Task: estimate the PBEsol + dilute-defect thermodynamics result for an Al self-interstitial (Alᵢ) in Ru₂Al₃ (I4/mmm, no. 139) (remark: not checked against measurements; a host atom left its site as it relaxed).
Answer: effective energy of formation of the defect at low temperature, stoichiometric crystal 5.22 eV

Q: What does r2SCAN+rVV10 give for N2 adsorbed on fluorinated monoclinic HfO2(001), with 7.6 bridging F per nm² (coverage 0.95 per nm², intact) (remark: one of several forms of this termination; the surface is metastable, as it has a lower form)?
A: The total Bader charge summed over the adsorbate atoms, net of nuclear charge is 0.02 e and the shift in the local vacuum level above the surface upon adsorption is -0.28 eV.